Computed values

compound  space group  functional  result
AlIn₂Pd₅  Pbam, orthorhombic  r²SCAN  mean Bader basin volume (Pd) 18.2 Å³; mean Bader basin volume (In) 14.9 Å³; mean Bader basin volume (Al) 6.8 Å³
BiBa₂Se₄  Pbam, orthorhombic  r²SCAN+rVV10  mean Bader basin volume (Ba) 27.9 Å³; mean Bader basin volume (Bi) 24.0 Å³; mean Bader basin volume (Se) 36.7 Å³
Eu2Co12P7  P-6  r²SCAN  mean Bader basin volume (Eu) 15.3 Å³; mean Bader basin volume (Co) 10.4 Å³; mean Bader basin volume (P) 14.0 Å³
NpPb₂TeO₈  P2₁/c, monoclinic  r²SCAN  mean Bader basin volume (Pb) 21.8 Å³; mean Bader basin volume (Np) 14.4 Å³; mean Bader basin volume (Te) 8.6 Å³; mean Bader basin volume (O) 13.9 Å³
CuPd₄La₂Si₃  P4̄m2, tetragonal  r²SCAN  mean Bader basin volume (La) 20.8 Å³; mean Bader basin volume (Pd) 20.2 Å³; mean Bader basin volume (Cu) 13.7 Å³; mean Bader basin volume (Si) 15.8 Å³
Al₂EuSi₂  P3̄m1, trigonal  r²SCAN  mean Bader basin volume (Eu) 20.2 Å³; mean Bader basin volume (Al) 8.7 Å³; mean Bader basin volume (Si) 34.8 Å³
In₂IrSr₂  C2/m, monoclinic  r²SCAN  mean Bader basin volume (Sr) 21.5 Å³; mean Bader basin volume (Ir) 32.9 Å³; mean Bader basin volume (In) 34.4 Å³
BaIrGe  P213  r²SCAN  mean Bader basin volume (Ba) 27.0 Å³; mean Bader basin volume (Ir) 28.8 Å³; mean Bader basin volume (Ge) 21.4 Å³
NaAg2SnF8  P2/m  r²SCAN+rVV10  mean Bader basin volume (Na) 8.8 Å³; mean Bader basin volume (Ag) 17.5 Å³; mean Bader basin volume (Sn) 9.3 Å³; mean Bader basin volume (F) 15.1 Å³
ScLiRbBr₅  C2/c, monoclinic  r²SCAN+rVV10  mean Bader basin volume (Rb) 29.1 Å³; mean Bader basin volume (Li) 3.9 Å³; mean Bader basin volume (Sc) 10.4 Å³; mean Bader basin volume (Br) 41.2 Å³
ZrScSeS  R3m, rhombohedral  r²SCAN  mean Bader basin volume (Sc) 10.9 Å³; mean Bader basin volume (Zr) 16.0 Å³; mean Bader basin volume (Se) 26.2 Å³; mean Bader basin volume (S) 22.8 Å³
Pd₄NaP₂  Cmmm, orthorhombic  r²SCAN  mean Bader basin volume (Na) 8.1 Å³; mean Bader basin volume (Pd) 17.5 Å³; mean Bader basin volume (P) 16.0 Å³